Calculated properties

r²SCAN+U gives As2 O5 V1 (C2/c) a K<sub>0</sub> of 24 GPa.